First-principles data

Within LAK on r2SCAN geometries, 4H-SiC (P63mc) with Be on 2.78% of the Si sites (1.3×10²¹ cm⁻³) (periodic array of neutral dopants, site beside 4 C (hexagonal), at the undoped r2SCAN lattice, site symmetry 3m, no spin-orbit coupling) (remark: not checked against measurements; another form is close in energy, and other methods may prefer it) is found to have a Be character of the CBM of 0.2 % and a conduction-band-edge spin splitting ΔE_c (minority − majority) of 0.003 eV.